Calculated properties

rev-vdW-DF2//r2SCAN+rVV10 gives the reaction [C6H15O3Si]* + HfI4 → I* + [C6H15O3Si]HfI3* at a full inhibitor layer of trimethoxy(propyl)silane (bound by Si(nPr)(OMe)3 → SiC6H15O3* + ½ H2; 1.9 per nm²) on bare ruthenium(0001) (1.57 nm² of surface per supercell) (remark: not checked against measurements; other bonds change too) an adsorbed-product state energy with respect to the isolated reactants of -2.76 eV. rev-vdW-DF2 predicts that the reaction cyclo[CH(O)CHCHCHCH]* → (Cp)* + O* on Mo(111) (remark: not checked against measurements) has a reaction energy at infinite separation of the adsorbed species of -1.40 eV.